We ran r2SCAN+rVV10 on RbSSe2Ti in P-1 and found that its average Rb Bader charge is 0.82 e, its average Ti Bader charge is 1.76 e, its average Se Bader charge is -0.76 e and its average S Bader charge is -1.06 e.
We ran r2SCAN+rVV10 on AsBa6I3Rh2 in C2/m and found that its average Ba Bader charge is 1.24 e, its average Rh Bader charge is -1.60 e, its average As Bader charge is -1.79 e and its average I Bader charge is -0.82 e.